At the RPBE//r2SCAN+rVV10 level, the reaction O(surface) + Cl2(g) → 2 Cl(surface) + 1/2 O2(g) on initially bare MgO(100), after replacing 0.7 O per nm² by 2 Cl each (1.41 nm² cell) (remark: not checked against measurements) shows a mean reaction energy between zero coverage and this coverage of 0.12 eV. At the RPBE//r2SCAN+rVV10 level, the reaction HF(g) → HF(surface, split or whole) on initially bare amorphous HfO2, after adsorbing 5.0 HF per nm² (1.20 nm² cell) (remark: not checked against measurements; a rebuilt layer, which a real surface needn't reach; one patch of a glass that a learned potential made) shows a mean reaction energy between zero coverage and this coverage of -1.23 eV and a mean differential reaction energy over the coverage step from 2.5 per nm² to this coverage of -0.89 eV. According to rev-vdW-DF2//r2SCAN+rVV10, the reaction O(surface) + 2 HF(g) → 2 F(surface) + H2O(g) on initially clean monoclinic ZrO₂(1̄11) with 5.3 × 10¹⁴ O atoms per cm² replaced, each by 2 F atoms (1.33 nm² cell) (remark: not checked against measurements) has a mean reaction energy between zero coverage and this coverage of -1.80 eV and a mean differential reaction energy over the coverage step from 3.0 per nm² to this coverage of -1.43 eV. At the rev-vdW-DF2//r2SCAN+rVV10 level, the reaction H2O(g) → O(surface) + H2(g) on clean Cu(110) surface after uptake of 5.6 O atoms/nm² (0.72 nm² cell) (remark: r2SCAN+rVV10 missed its lab check; a rebuilt layer, which a real surface needn't reach) shows a mean reaction energy between zero coverage and this coverage of 0.47 eV. At the r2SCAN+rVV10 level, the reaction HI(g) → I(surface) + 1/2 H2(g) on clean NiAl(110) surface after uptake of 4.3 I atoms/nm² (0.92 nm² cell) (remark: this method missed its lab check) shows a mean reaction energy between zero coverage and this coverage of -1.80 eV. According to rev-vdW-DF2//r2SCAN+rVV10, the reaction Br(g) → Br(surface) on initially bare Si(100), with buckled dimers (p(2×2)), after adsorbing 13.5 Br per nm² (1.18 nm² cell) (remark: r2SCAN+rVV10 missed its lab check on metals; a rebuilt layer, which a real surface needn't reach) has a mean reaction energy between zero coverage and this coverage of -2.83 eV. At the r2SCAN+rVV10 level, the reaction OH(surface) + 1/2 Br2(g) → Br(surface) + 1/2 O2(g) + 1/2 H2(g) on hydroxylated anatase TiO₂(001), with 4.7 terminal OH per nm², after replacing 1.6 OH per nm² by Br (1.28 nm² cell) (remark: not checked against measurements; a rebuilt layer, which a real surface needn't reach) shows a mean reaction energy between zero coverage and this coverage of 1.84 eV. According to RPBE//r2SCAN+rVV10, the reaction 1/2 Cl2(g) → Cl(surface) on initially bare AlN(10-10), after adsorbing 2.2 Cl per nm² (0.93 nm² cell) (remark: not checked against measurements) has a mean reaction energy between zero coverage and this coverage of -1.40 eV. At the RPBE//r2SCAN+rVV10 level, the reaction S(g) → S(surface) on clean Ir(111) surface after uptake of 5.2 S atoms/nm² (0.76 nm² cell) (remark: r2SCAN+rVV10 missed its lab check) shows a mean reaction energy between zero coverage and this coverage of -4.78 eV. According to rev-vdW-DF2//r2SCAN+rVV10, the reaction OH(surface) + HF(g) → F(surface) + H2O(g) on fully Si–OH terminated 4H-SiC(0001) (one OH per top Si) after F replaces 1.0 × 10¹⁴ OH per cm² (0.98 nm² cell) (remark: r2SCAN+rVV10 missed its lab check on metals; on the hexagonally stacked one of this polytype's two terraces; the starting surface has a lower form) has a mean reaction energy between zero coverage and this coverage of -0.14 eV. According to RPBE//r2SCAN+rVV10, the reaction Br(g) → Br(surface) on initially bare Al(110), after adsorbing 1.1 Br per nm² (0.90 nm² cell) (remark: r2SCAN+rVV10 missed its lab check) has a mean reaction energy between zero coverage and this coverage of -2.91 eV. At the r2SCAN+rVV10 level, the reaction F(g) → F(surface) on clean Mo(110) surface after uptake of 3.6 F atoms/nm² (0.84 nm² cell) (remark: this method missed its lab check) shows a mean reaction energy between zero coverage and this coverage of -5.23 eV.